Simulation summary

ωB97M-V with measured sublimation enthalpies gives the reaction Ir(hfac)(CO)2(g) + 10 O3(g) + 5/2 H2(g) → Ir(s) + 7 CO2(g) + 10 O2(g) + 6 HF(g) (hfac: hexafluoroacetylacetonate) (remark: this method missed its lab check) a Δ<sub>r</sub>H(298 K) of -44.21 eV.

r2SCAN predicts that an In atom (bonded to 5 O at 2.10 to 2.25 Å) in amorphous InGaZnO4 (cooled at 3 K/ps) (defect-free, quenched sample 6) (remark: such values missed their lab check, which had only other elements; a learned potential made the glass) has a quadrupole coupling constant C_Q of ¹¹⁵In of -229 MHz and an electric field gradient asymmetry parameter of 0.77.

r2SCAN predicts that Ga migration by the interstitial mechanism in zinc-blende InP (F-43m) (path: the lowest for long-range travel, charge +3) has a migration energy barrier of 1.40 eV.

HSE06 on r2SCAN geometries predicts that a Zn atom (bonded to 4 O; 3.39 Å from the defect) at an O vacancy holding two H (charge +2; as one H on metal and a hydroxyl; the missing O was bonded to 2 Ga and 1 Zn; nearest metals Zn at 1.7 Å, Ga at 1.8 Å, Ga at 3.1 Å, Ga at 3.3 Å and Ga at 3.3 Å) in Ga-Zn-O in the amorphous phase (Ga:Zn at. ratio 2:1) (remark: such values missed their lab check; a learned potential made the glass; includes a lasting rearrangement of the glass) has a ⁶⁷Zn quadrupole coupling constant (C_Q) of 28.1 MHz.

HSE06 gives beryllium incorporated on the aluminum sublattice (Be<sub>Al</sub>) in sapphire (aluminum oxide) (charge +2, spin 3/2, about C3 symmetry, nucleus: O with 4 Al at 1.87 to 2.03 Å, 2.47 Å from the atom with the most spin, mean of 3 alike) an integrated p spin density inside the atomic PAW sphere of 0.125 electrons.

r2SCAN + T-matrix and Boltzmann transport predicts that chlorine incorporated on the carbon sublattice (Cl<sub>C</sub>) in 3C-silicon carbide (No. 216) (q = +2, 1 unpaired spin, defect density 1e20 cm⁻³, without phonon-carrier scattering) (remark: this method missed its lab check on dopants that give free carriers; the defect's scattering is probably a little low; leaves out scattering by the defect's spin or reorientation; may not be converged in the phonon mesh) has a 200 K lattice thermal conductivity of 369 W/(m·K), a 400 K lattice thermal conductivity of 186 W/(m·K) and a 600 K lattice thermal conductivity of 129 W/(m·K).

r2SCAN on HSE06 geometries predicts that a substitutional gold atom complexed with a substitutional antimony atom (Au<sub>Si</sub>–Sb<sub>Si</sub>) in diamond cubic silicon (No. 227) (charge +1, spin 1/2, about Cs symmetry, nucleus: Si with 4 Si at 2.34 to 2.36 Å, 3.75 Å from the atom with the most spin) (remark: the ground state is unsure) has an atomic spin population (Voronoi partitioning) of 0.028 electrons.

HSE06 predicts that a substitutional tungsten atom (W<sub>Ge</sub>) in germanium-I (at the measured lattice, charge 0, spin 1, about Td symmetry, nucleus: W with 4 Ge at 2.48 Å, part of the defect and with the most spin) (remark: transition-metal guests' couplings missed their lab check; much of the isotropic part may be the PAW potential's error; the PAW potential made test molecules' isotropic parts too large; the orbital term is left out, and may be large; the isotropic part lacks core polarization; in a test radical the isotropic part was over 25% off the all-electron value) has a ¹⁸³W Fermi contact coupling a<sub>iso</sub> of -39.2 MHz.